## Mo-Ni-Sn compound Mo16Ni31Sn [Fmm2, no. 42]
r²SCAN results
remark: metallic, and in good metals electrons carry most of the heat
Debye velocity v_D: 3.43 km s⁻¹
fastest elastic wave speed in any crystal direction: 6.77 km s⁻¹
min. single-crystal sound speed (all directions): 2.18 km s⁻¹
longitudinal acoustic impedance of the polycrystalline aggregate: 60.8 MRayl
Cahill minimum thermal conductivity κ_min at room temperature: 1.10 W/(m K)